Calculated properties

r²SCAN+rVV10 gives a single Cu adatom at an A-type step on Cu(111) with Bi in every other edge site (remark: the adatom is metastable, as it's lower once it enters or rearranges the surface; the added element's arrangement is assumed) an energy at the step's foot relative to the terrace of -0.496 eV. RPBE gives a lone Mo adatom at a step of Rh(100) whose edge runs along a close-packed row an energy at the step's foot relative to the terrace of -0.286 eV. r²SCAN+rVV10 gives a single Mo adatom at a close-packed Mo(110) step with Ru occupying half of the edge sites in alternation (remark: the slab's magnetism may be an artefact; the added element's arrangement is assumed) an energy at the step's foot relative to the terrace of -0.493 eV. RPBE predicts that a lone Ag adatom at a square-microfaceted A step on Co(0001) has an energy at the step's foot relative to the terrace of -0.327 eV. r²SCAN+rVV10 predicts that Ru/Ru(0001), single adatom at a B-type step (remark: the program warned about an electronic state; functionals disagree on its spin; the slab's magnetism may be an artefact) has an energy at the step's foot relative to the terrace of -0.683 eV. PBEsol gives a single Ir adatom at an A step (with a square microfacet), with W in every second site of its edge, of Ir(111) (remark: the added element's arrangement is assumed) an energy at the step's foot relative to the terrace of -1.942 eV. r²SCAN+rVV10 predicts that Ni/Ni(111), single adatom at a B-type step has an energy at the step's foot relative to the terrace of -0.870 eV.